Computed values

Formula  System  Functional  Remark  Result
a-HfO2 with a surface OH coverage of 6.7 per nm²  reaction O-H* + Hf(NO3)4 → O-Hf(NO3)3* + HNO3 at a full inhibitor layer of acetylacetone (enol) (bound by Hacac + OH* → C5H7O2* + H2O; 3.3 per nm²), surface cell area 1.19 nm²  rev-vdW-DF2//r2SCAN+rVV10  not checked against measurements; one patch of a glass that a learned potential made; the inhibitors move aside, over an unknown barrier  ΔE_rxn (separated reactants → adsorbed products) 0.06 eV; net reaction energy with reactants and products at infinite separation 0.77 eV
clean TiN(100)  tris(cyclopentadienyl)lanthanum adsorbed on a full inhibitor layer of aniline (bound by aniline → C6H6N* + ½ H2; 4.5 per nm²), surface cell area 1.78 nm²  transition-state theory on r2SCAN+rVV10  not checked against measurements; its electronic state is in doubt; with estimated vibrations  molecular desorption activation energy from the local Arrhenius slope at 250 °C 0.71 eV; log10 of the pre-exponential factor for molecular desorption in s⁻¹ at 250 °C 17.6; log10(k_des/s⁻¹) for molecular desorption at 150 °C 9.1; log10(k_des/s⁻¹) for molecular desorption at 250 °C 10.7; log10(k_des/s⁻¹) for molecular desorption at 350 °C 11.8
clean tungsten (110) surface  reaction Hf(NMe2)4 → Hf(NMe2)3* + NMe2* (Hf(NMe2)4 = tetrakis(dimethylamido)hafnium) at a full inhibitor layer of imidazole (bound by imidazole → C3H3N2* + ½ H2; 6.1 per nm²), surface cell area 1.48 nm²  r2SCAN+rVV10  not checked against measurements; from a constrained structure, not a true saddle  transition-state level, with the zero of energy at the separated reactants 4.73 eV; barrier height measured from the adsorbed state 5.47 eV; change in transition-state energy due to the inhibitor (inhibited − uninhibited, most favorable site on each) 8.31 eV
(101) surface of α-cristobalite SiO2 with an areal chlorine density of 4.9 nm⁻²  (cyclopentadienyl)tris(dimethylamido)hafnium adsorbed, surface cell area 1.63 nm²  ωB97M-V//r2SCAN+rVV10  not checked against measurements  E_ads of the molecule (negative = bound) -0.73 eV